compound & space group & system & method & remark & result \\
\hline
Al2PAs & I-42d & (110) surface, 3.9 Å film & r2SCAN+D3(BJ)-ATM & - & computed E$_g$ 2.49 eV \\
hafnium selenide (HfSe) & I4$_1$md & (1 0 0) slab, film 10.6 angstroms in thickness & r²SCAN & - & ionization energy 4.17 eV \\
NiSn & P6/mmm & (10-10) surface, 10.6 Å film & HISS & doubtful: it includes the strain energy of another functional's geometry & surface energy 1.26 J/m2 \\
NiPtBi2 & P-3m1 & (10-10) surface, 11.1 Å film & r2SCAN+rVV10 & - & computed E$_g$ 0.00 eV \\